Simulation summary

## wurtzite beryllium monoxide, Ta interstitial (Ta_i)
DD-RSH-CAM results
remark: a lower state may be missing; spin-orbit coupling matters here, and is left out; less sure for a partly filled d or f shell; the host's gap may be too wide; this method missed its lab check
acceptor level (1-/0) above Ev: 8.56 eV
acceptor level (1-/0) below Ec: 3.11 eV

## surface reaction Ir(CH2CCH2)(CO)3(ads) → Ir(CO)3(ads) + CH2CCH2(ads) on CH3C-covered Ir(111) (6.2 CH3C per nm²), A = 1.61 nm²
rev-vdW-DF2 results
remark: this method puts whole depositions too far uphill; an adsorbed state may be short-lived
reaction energy E_rxn, non-interacting separate adsorbates: -0.67 eV

## amorphous In-Zn oxide (In:Zn = 1:1), O atom (bonded to 3 In and 1 Zn; 3.63 Å from the defect) at an O vacancy (charge +2; the missing O was bonded to 3 In and 1 Zn; nearest metals In at 2.0 Å, Zn at 2.2 Å, In at 2.4 Å, In at 2.5 Å and In at 3.5 Å)
HSE06 on r2SCAN geometries results
remark: such values missed their lab check; a learned potential made the glass
C_Q (e²qQ/h) of ¹⁷O: -1.43 MHz

## germanium, F–S defect pair (F_i–S_Ge), lowest-energy configuration for each charge state
DFT-r2SCAN results
lowest diagonal component of the elastic dipole tensor in its principal axes, for charge state +1 and a Fermi level at the valence band edge (positive if it swells the crystal): 4.6 eV
elastic dipole P_mid (intermediate eigenvalue, positive for outward expansion of the crystal), charge +1, EF = VBM: 4.6 eV
largest eigenvalue of the defect force-dipole tensor at charge +1, with the Fermi level at the valence band edge (positive when the defect expands the lattice): 8.5 eV

## amorphous In-Zn oxide (In:Zn = 1:2), O atom (bonded to 3 In and 1 Zn; 3.44 Å from the defect) at interstitial H (charge -1; as H on metal; nearest metals Zn at 1.6 Å, Zn at 1.8 Å, Zn at 2.5 Å, In at 2.9 Å and Zn at 3.3 Å)
DFT-r2SCAN results
remark: such values missed their lab check; a learned potential made the glass; usually not the lowest form at this charge
C_Q (e²qQ/h) of ¹⁷O: 1.53 MHz
EFG asymmetry parameter η: 0.85

## RP-structured Ba4Zr3O10, (001) film, ε_biax = +2%, Cmce
r2SCAN+rVV10 results
remark: not checked against measurements
strain energy relative to the unstrained cell: 190.8 meV per formula unit
mean biaxial stress (negative if compressive): 5.5 GPa

## Si_i near the SiO2/Si3N4 interface, interface 2, depth 6.6 Å (a-Si3N4), coordinated by 4 N at charge +4 and by 1 H, 2 N, 1 Si at charge -2
TASK results
remark: one site in one model; includes a wider rearrangement of the stack; the defect moves or rebonds away from this site; not converged with the cell's size; its depth differs with its charge; the same calculation in HSE06 missed its lab check
effective correlation energy U (negative for negative-U behavior), charge state -1: -0.51 eV

## amorphous mixed oxide of indium, gallium and zinc in the atomic proportions 1:1:2, Zn atom (bonded to 4 O; 2.78 Å from the defect) at an O vacancy with one H 2.2 Å away (charge -1; as H on metal; the missing O was bonded to 2 Ga and 1 Zn; the metals nearest to the vacant site are Ga at 1.6 Å, Zn at 1.7 Å, Ga at 2.7 Å, Zn at 3.1 Å and Zn at 3.2 Å)
HSE06 on r2SCAN geometries results
remark: such values missed their lab check; a learned potential made the glass; metals trap two of the electrons, and in HSE06 such forms are almost never as stable as charge +1; includes a lasting rearrangement of the glass
⁶⁷Zn quadrupole coupling C_Q (eQV_zz/h): 11.0 MHz

## monolayer WS2 on a polar monolayer of α-In2Se3, √7×√7 on 2×2 cells, rotated by 19°, the polar layer strained to fit, as the polar layer's dipole switches from away from WS2 to toward it
optB86b-vdW results
remark: not checked against measurements
ESP step change (top-side vacuum minus bottom-side vacuum): 2.027 V
change in conduction band offset (WS2 CBM minus polar-layer CBM): -0.919 eV
change in the average electrostatic potential at the WS2 atoms relative to that at the polar-layer atoms: 0.943 V

## reaction Rh(CH2CHCH2)(CO)2* → Rh(CO)2* + CH2CHCH2* on Si-terminated MnP-type RhSi(011) (axes b < a < c) precovered with 7.6 CH3 per nm², A = 1.58 nm²
r2SCAN+rVV10//rev-vdW-DF2 results
remark: the same calculation in rev-vdW-DF2 missed its lab check on clean surfaces' barriers; the layer rearranges into a higher form than its reference, and a lower one may exist; the saddle has no imaginary mode on a rigid slab; the search may have missed a lower arrangement of the layer
forward barrier Ea,fwd, referenced to the adsorbed reactant: 0.30 eV

## α-aluminium oxide in R-3c, Mg–C defect pair (MgAl–CO), lowest-energy configuration for each charge state
DFT-r2SCAN results
remark: not checked against measurements
acceptor level (1-/0) above Ev: 2.46 eV
pressure coefficient of the (0/-1) transition level relative to the valence band maximum: 3 meV/GPa
pressure coefficient of the (0/-1) transition level relative to the conduction band, as depth below the CBM: 46 meV/GPa

## clean monoclinic ZrO2(-111) slab, surface Zr atom (bonded to 6 O, and to Cl of the adsorbate; 1.1 Å below the adsorbate-free surface's top heavy atom; one of 2 alike) beside intact adsorbed AlCl3, coverage = 0.75/nm2
HSE06 ΔSCF on r2SCAN+rVV10 geometries results
remark: its lab check passed, but had no case like this; at best metastable, as a reacted form is lower; less sure for a transition metal in a compound
EB(Zr 3d5/2) − EB(substrate Zr 3d5/2): 0.16 eV

## bare MgO(100), band of the antisymmetric deformation of CH3 bonded to Si (mixed with the antisymmetric deformation of CH3 bonded to N; 3 modes per cell) at the reacting site after the step SiMe3(NMe2) → SiMe3* + NMe2*, simulation cell of 1.4 nm²
r2SCAN+rVV10 results
remark: such values missed their lab check in r2SCAN+rVV10; the product may have lower forms
minimum harmonic wavenumber among the band's modes: 1422 1/cm
harmonic wavenumber of the highest mode in the band: 1439 1/cm

## reaction Si(OH)3-SiH2F + HF (Si-Si cleavage, aqueous, Si cluster model), 1 M etchant, 3 more waters treated explicitly, associative channel
PBE0-D3(BJ)/SMD//B3LYP-D4 results
remark: this method missed its lab check
G_rel of the reactant complex (RC) at 25 °C, with the infinitely separated reactants set to zero: 15.4 kJ mol⁻¹
free energy of TS1 with respect to the isolated reactants at 25 °C (Si–F formation with 2 H transfers): 41.6 kJ mol⁻¹
ΔG for forming the first intermediate, an adduct, from the separate reactants at 25 °C: 28.9 kJ mol⁻¹
free energy of the second transition state (Si–Si bond breaking) with respect to the isolated reactants at 25 °C: 79.8 kJ mol⁻¹
ΔG(separated reactants → Int2) at 25 °C, with the bond cleaved and a new substituent on the central atom: 52.4 kJ mol⁻¹
ΔG(separated reactants → TS3) at 25 °C with 3 H transfers in TS3: 50.2 kJ mol⁻¹

## a-Si3N4 slab carrying 4.3 F and 4.3 NH per nm² of surface, etch step (*N)2(*NH)SiF + HCl(g) → (*N)(*NH)SiClF + *NH (HCl breaking the Si-N back bond (to *N)), at the silicon atom that originally has one 1.59 Å Si-F bond and 1.69, 1.80 and 1.84 Å Si-N bonds, losing the 1.80 Å bond, 1.16 nm² per cell
HSE06-D3(BJ)//r2SCAN+rVV10 results
remark: a ligand bridges two atoms, which the equation doesn't show; its edge-sharing tetrahedra may be unusually reactive; one patch of a glass that a learned potential made; one site of one small amorphous model; the surface is metastable, as it has a lower form
computed HOMO–LUMO gap of the thin slab with the reaction products adsorbed, including surface states: 5.12 eV

## fluorinated monoclinic HfO2(001), with 7.6 bridging F per nm², recoil ejection of O from the surface, kick 50° from the outward normal at a random open azimuth to the O atom, which has 2 O-Hf bonds to the surface and lies 0.21 Å below the highest atom, 1.06 nm² cell at 0 K
RPBE on r2SCAN geometries results
remark: not checked against measurements
energy required to fully detach neutral O without re-optimisation of any atomic positions: 9.17 eV

## supported Sn4 cluster on the bare (10-10) facet of ZnO in the wurtzite (B4) structure, adsorbed without reacting with the surface
DFT-PBEsol results
remark: the same calculation in r2SCAN+rVV10 missed its lab check
E(heaped or upright) − E(flat-lying): 0.67 eV

## aluminium nitride, N–Ge defect pair (N_i–Ge_Al), charge -2, Cs symmetry, local vibrational mode: the 2nd highest of 2
DFT-r2SCAN results
remark: may lie within the host's longitudinal optical band
harmonic wavenumber ν̃: 951 1/cm
harmonic wavenumber after ¹⁴N → ¹⁵N isotopic substitution at the defect N atom: 939 1/cm

## cubic ZnS:In (F-43m) with In_Zn on 3.12% of Zn sites, 8.0×10²⁰ cm⁻³, periodic dopants in the neutral charge state, lattice vectors of the r2SCAN-relaxed undoped host, spin-orbit effects omitted
TASK on r2SCAN geometries results
remark: not checked against measurements
computed mean position of the majority-spin In s level in the band gap with respect to the valence band top: 2.81 eV
computed E_min − E_VBM of the majority-spin In s in-gap band: 2.70 eV
computed E_top(In s, majority spin, in gap) − E_VBM: 2.85 eV
filling fraction of the majority-spin In s state in the bandgap: 100 %
share on In of the majority-spin In s level in the gap: 37 %

## diamond cubic Si in Fd-3m, Al on Si's site next to Ga on Si's site, net spin 1 μB at charge -1 and 0 μB at charge -2
DFT-r2SCAN results
remark: the pair isn't bound at some charges; such values missed their lab check
photoluminescence linewidth at 0 K for recombination of a valence-band hole with the defect in charge state -2: 0.14 eV

## α-In2Se3-type monolayer of Ga2Se2Te (Se-Ga-Se-Ga-Te from the bottom), a polar AbBaC stacking with its lattice relaxed independently, compared with the polar form whose tetrahedral metal is at the bottom
DFT-PBEsol results
remark: not checked against measurements; rough, as the gap is nearly or fully closed; the gap closes away from the polar form, so it's sensitive to the k-mesh
total energy minus that of the polar structure: 16.57 meV per 5-atom cell

## stibnite Sb2S3 in Pnma, Br on S's site, on the 4c site with 3 Sb neighbours at a mean 2.75 Å, with the pure elements as reservoirs
r2SCAN+rVV10 with HSE06 band edges results
remark: not checked against measurements
ΔHf (EF = E_VBM + Eg/2): -0.34 eV
preferred defect charge q with the electron chemical potential at mid-gap: 1 e

## amorphous oxide of In and Ga in the atomic ratio 2:1, In atom (bonded to 6 O; 3.22 Å from the defect) at an O vacancy (charge +2; the missing O was bonded to 2 In and 1 Ga; nearest metals Ga at 1.9 Å, In at 2.5 Å, In at 2.8 Å, In at 3.2 Å and In at 3.6 Å)
DFT-r2SCAN results
remark: not checked against measurements; a learned potential made the glass; includes a lasting rearrangement of the glass; without the cell's charged background, about 0.2 eV higher per unit of positive charge; with the core hole its sign may differ
initial-state ΔBE(In 1s) vs. the In mean in the defect-free film: -0.40 eV
initial-state chemical shift of the In 1s XPS binding energy from the same atom's defect-free value: -0.15 eV

## amorphous oxide of In and Ga in the atomic ratio 1:2, O atom (bonded to 3 In and 1 Ga; 3.26 Å from the defect) at an O vacancy holding one H (charge -1; as H on metal; the missing O was bonded to 2 In and 2 Ga; nearest metals In at 1.8 Å, Ga at 2.0 Å, In at 2.1 Å, Ga at 2.5 Å and Ga at 3.7 Å)
HSE06 on r2SCAN geometries results
remark: such values missed their lab check; a learned potential made the glass; metals trap two of the electrons, and in HSE06 such forms are almost never as stable as charge +1
C_Q (e²qQ/h) of ¹⁷O: 2.96 MHz